| Formula | Space group | Case | Method | Result |
|---|---|---|---|---|
| LiAuSb | No. 216 | - | r²SCAN | average DOS within approximately ±0.4 eV of the Fermi level 0.413 states/eV per atom |
| Pa₃Sb₄ | No. 220 | +0.5% uniaxial deformation along [110] | r²SCAN | average DOS within approximately ±0.4 eV of the Fermi level 2.242 states/eV per atom; strain-induced change in total energy 0.257 meV atom⁻¹; σ (uniaxial, tension positive) 0.546 GPa |